Computed values

When Cu on Si's site near the interface of pseudomorphic Si0.75Ge0.25 on Si(001) (2.0 Å into the Si0.75Ge0.25 from interface 1, at a site bonded to 4 Si) is calculated with HSE (remark: one site in one model; one charge is only metastable), the trap energy ET − Ev in Si₀.₇₅Ge₀.₂₅ band-edge reference, vertical transition +1 → 0 is 0.04 eV, the reorganization energy in the final charge state, q = +1 → 0 is 0.10 eV and the ΔQ between the relaxed geometries of charge states +1 and 0 is 1.7 amu^½ Å.